At the HSE06 level, V_O in a-In-Ga-O (In:Ga = 2:1) (8 sites averaged, 2 In and 1 Ga around the O site) (remark: a learned potential made the glass; not checked against measurements) shows a lowest one-hop vacancy diffusion barrier, q = +2 of 0.53 eV.

According to HSE06, O interstitial in amorphous Ga₂O₃ (mean over 4 sites with 4 Ga around the defect's anion) (remark: a learned potential made the glass; not checked against measurements; a lower hop is often missed) has a lowest single-hop barrier (charge -2, the spare oxide ion moves on) of 0.93 eV.

According to HSE06, an O vacancy in amorphous In-Ga-Zn oxide (In:Ga:Zn = 1:2:1) (mean over 4 sites with 2 Ga + 1 Zn around the O site) (remark: a learned potential made the glass; not checked against measurements) has a lowest one-hop vacancy diffusion barrier, q = +2 of 0.80 eV.

According to HISS, interstitial hydrogen in amorphous indium titanium oxide (In:Ti = 5:1) (avg. over sites) (remark: a learned potential made the glass; not checked against measurements) has an Em,min for one proton hop to another O, q = +1 of 0.86 eV.

According to HSE06, V_O in a-In-Zn-O (In:Zn = 1:3) (8 sites averaged, 1 In and 3 Zn around the O site) (remark: a learned potential made the glass; not checked against measurements) has a lowest one-hop vacancy diffusion barrier, q = +2 of 0.57 eV.

At the HSE06 level, V_OH defect (one H inside an O vacancy) in a-In-Ga-Zn-O with In:Ga:Zn = 3:2:1 (mean over 3 sites with 2 In + 1 Ga + 1 Zn around the site) (remark: a learned potential made the glass; not checked against measurements; in r2SCAN it would probably ionise first at some sites) shows a lowest Eb, metal-bound H → OH, single hop, charge +1 of 1.43 eV.

At the HSE06 (relaxed in HSE06) level, V_OH defect (one H inside an O vacancy) in a-Al-Sn-Zn-O with Al:Sn:Zn = 1:2:4 (avg. over sites) (remark: a learned potential made the glass; not checked against measurements) shows a lowest Eb, metal-bound H → OH, single hop, charge +1 of 1.26 eV and a minimum single-hop migration barrier of H among metal sites, q = +1 of 1.61 eV.

According to HSE06, an H at an O vacancy site in amorphous In W oxide with In and W in the atomic ratio 5:1 (site-averaged (3 sites), 2 In around each site) (remark: a learned potential made the glass; not checked against measurements; in r2SCAN it would probably ionise first at some sites) has a lowest Eb, metal-bound H → OH, single hop, charge +1 of 0.97 eV.

At the HSE06 (relaxed in HSE06) level, H_int in a-InGaSnZnO, In:Ga:Sn:Zn = 2:1:1:2 (avg. over sites) (remark: a learned potential made the glass; not checked against measurements; only 9 of 18 sites gave a value; in r2SCAN it would probably ionise first at some sites; a larger cell would probably lower r2SCAN's barrier at most sites) shows a lowest Eb, metal-bound H → OH, single hop, charge -1 of 1.16 eV.

According to r2SCAN, substitutional H on an O site in a-In₂O₃ (150-atom supercells) (avg. over sites) (remark: a learned potential made the glass; not checked against measurements; in r2SCAN it would probably ionise first at most sites) has a minimum single-hop migration barrier of H among metal sites, q = +1 of 1.34 eV.

At the HSE06 (relaxed in HSE06) level, an interstitial N2 molecule in amorphous Ga-Zn oxide (Ga:Zn = 5:1) (mean over sites beside voids) (remark: a learned potential made the glass; not checked against measurements; a lower hop is often missed; one hop doesn't show how mobile it is) shows a minimum Ea for one intersite jump of N₂ (q = 0) of 1.82 eV.

At the HISS level, (N₂)_i in amorphous In–Ga–Zn–O (In:Ga:Zn = 2:2:1) (void-adjacent site average) (remark: a learned potential made the glass; not checked against measurements; a lower hop is often missed; one hop doesn't show how mobile it is; the sites that gave a value needn't be typical) shows a minimum Ea for one intersite jump of N₂ (q = 0) of 1.31 eV.

According to HSE06, Cl at an interstitial site in low-density amorphous InGaZnO₄, ρ = 4.75 g cm⁻³ (avg. over sites) (remark: a learned potential made the glass; not checked against measurements; a lower hop is often missed; one hop doesn't show how mobile it is) has a lowest energy barrier for one Cl jump between sites at charge state -1 of 0.82 eV.

According to HISS, F on O's site in amorphous In-Ga-Zn oxide (In:Ga:Zn = 1:4:1) (mean over sites) (remark: a learned potential made the glass; not checked against measurements; a lower hop is often missed; one hop doesn't show how mobile it is) has a lowest energy barrier for one F jump between sites at charge state +1 of 1.66 eV.

At the r2SCAN level, interstitial chlorine in amorphous indium zinc oxide (In:Zn = 1:2) (avg. over sites) (remark: a learned potential made the glass; not checked against measurements; a lower hop is often missed; one hop doesn't show how mobile it is; the sites that gave a value needn't be typical) shows a lowest energy barrier for one Cl jump between sites at charge state -1 of 1.05 eV.

According to HSE06, interstitial Cl in amorphous In-Ga-Zn oxide (In:Ga:Zn = 1:3:6) (mean over sites) (remark: a learned potential made the glass; not checked against measurements; a lower hop is often missed; one hop doesn't show how mobile it is) has a lowest energy barrier for one Cl jump between sites at charge state -1 of 1.36 eV.

At the r2SCAN level, oxygen vacancy in amorphous In–Sn–Zn–O (In:Sn:Zn = 1:1:1) (avg. over sites) (remark: a learned potential made the glass; not checked against measurements) shows a lowest one-hop vacancy diffusion barrier, q = +2 of 0.57 eV.

According to HISS, V_O in a-In-Zn-O (In:Zn = 2:1) (avg. over sites) (remark: a learned potential made the glass; not checked against measurements; only 7 of 32 sites gave a value; in r2SCAN it would probably ionise first at most sites; a larger cell would probably lower r2SCAN's barrier at most sites) has a lowest one-hop vacancy diffusion barrier, q = 0 of 1.66 eV.

At the r2SCAN level, amorphous indium gallium zinc oxide (In:Ga:Zn = 1:1:4 in atomic ratio) with interstitial oxygen (avg. over sites) (remark: a learned potential made the glass; not checked against measurements; it may sooner change its charge at most sites; a lower hop is often missed) shows a lowest single-hop barrier (charge 0, the O-O bond passes to another pair of O) of 1.00 eV.

According to HISS, interstitial hydrogen in amorphous indium niobium oxide (In:Nb = 5:1) (avg. over sites) (remark: a learned potential made the glass; not checked against measurements; in r2SCAN it would probably ionise first at some sites) has a minimum single-hop migration barrier of H among metal sites, q = -1 of 1.04 eV.

At the HISS level, interstitial hydrogen in amorphous indium tantalum oxide (In:Ta = 5:1) (avg. over sites) (remark: a learned potential made the glass; not checked against measurements) shows an Em,min for one proton hop to another O, q = +1 of 0.63 eV.

According to HISS, an H at an O vacancy site in amorphous In Al oxide with In and Al in the atomic ratio 2:1 (avg. over sites) (remark: a learned potential made the glass; not checked against measurements; in r2SCAN it would probably ionise first at some sites) has a minimum single-hop migration barrier of H among metal sites, q = +1 of 1.26 eV.

At the r2SCAN level, interstitial hydrogen in amorphous tin zinc oxide (Sn:Zn = 1:1) (avg. over sites) (remark: a learned potential made the glass; not checked against measurements) shows an Em,min for one proton hop to another O, q = +1 of 0.64 eV.

According to HSE06 (relaxed in HSE06), amorphous indium gallium zinc oxide (In:Ga:Zn = 5:1:6 in atomic ratio) with interstitial chlorine (avg. over sites) (remark: a learned potential made the glass; not checked against measurements; a lower hop is often missed; one hop doesn't show how mobile it is) has a lowest energy barrier for one Cl jump between sites at charge state -1 of 1.57 eV.